DFT results

the reaction Ru(C6H6)(tmm)* → Ru(tmm)* + C6H6* on Ru(0001) precovered with 7.5 CO per nm² (1.59 nm² cell, tmm: trimethylenemethane) was studied in optB88-vdW//rev-vdW-DF2 (remark: the same calculation in rev-vdW-DF2 missed its lab check on clean surfaces' barriers; the clean surface's value is doubtful; DFT didn't follow the whole path), where its coverage-induced shift of the transition-state energy from its clean-surface value, both relative to the gas phase equals -0.18 eV.
the reaction CH3OH* → CH2OH* + H* on Ir(111) precovered with 3.1 acac per nm² (1.61 nm² cell, acac: acetylacetonate) was studied in rev-vdW-DF2 (remark: this method missed its lab check on clean surfaces' barriers; the layer has a lower arrangement that the search missed; the search may have missed a lower arrangement of the layer; it binds differently on the clean surface; the clean surface's cell may differ in width), where its coverage-induced shift of the transition-state energy from its clean-surface value, both relative to the gas phase equals 0.89 eV.